First-principles data

| compound | symmetry | functional | remark | computed band gap [eV] |
|---|---|---|---|---|
| Ag2AuGe | F-43m | r2SCAN | - | 0.00 |
| AgCu₄As₃O₁₂ | C2/c, No. 15 | HSE06 | - | 3.35 |
| potassium lithium plutonium sulfide KLiPuS₃ | Cmcm, No. 63 | HSE06 | - | 1.55 |
| LaMoBO6 | P21/c | HSE06 | - | 5.11 |
| Ba2Sr2Sb2S | I4/mmm | HSE06 | - | 1.16 |
| C₄H₂Ag₂O₄ | P2₁/c, No. 14 | HSE06 | - | 3.05 |
| YPd4Si2 | P42/mnm | r2SCAN | - | 0.00 |
| K₅AsS₄Br₂ | Amm2, No. 38 | HSE06 | - | 3.39 |
| potassium thallium ruthenium bromide KTl₂RuBr₈ | P2/m, No. 10 | r2SCAN+rVV10 | - | 0.00 |
| rubidium potassium gold oxide Rb₂K₅Au₅O₂ | Immm, No. 71 | r2SCAN | - | 0.81 |
| NaCeBrCl4 | C2/m | HSE06 | - | 2.60 |
| LiSr3OsO6 | R-3c | HSE06 | - | 2.76 |
| Sm-Bi compound Sm₃Bi₇ | Immm, No. 71 | r2SCAN+rVV10 | 4f levels left out | 0.00 |
| cesium manganese selenide Cs₂MnSe₃ | Cmcm, No. 63 | HSE06 | - | 0.08 |
| C₄H₃NO₄S₄ | P2₁/c, No. 14 | HSE06 | - | 2.01 |
| ScHSe | P6̄m2, No. 187 | HSE06 | - | 1.48 |
| barium lanthanum tantalum oxide Ba₄LaTa₃O₁₂ | Im3̄m, No. 229 | HSE06 | - | 0.00 |
| Hg₂Fr₃Cl₂F₅ | I4/mmm, No. 139 | r2SCAN+rVV10 | - | 1.87 |
| lead cerium fluoride Pb₂CeF₈ | C2/m, No. 12 | HSE06 | - | 2.63 |
| Na6(SO4)2IF | Fm-3m | HSE06 | - | 6.83 |
| HfTe2 | P63mc | HSE06 | - | 0.06 |
| MnAc₆Si₂S₁₄ | P3, No. 143 | HSE06 | - | 2.71 |
| AlAgSeS | Cc, No. 9 | GW (G0W0@r2SCAN) | - | 2.97 |
| WSr₃O₅Cl₂ | Cmcm, No. 63 | HSE06 | - | 5.13 |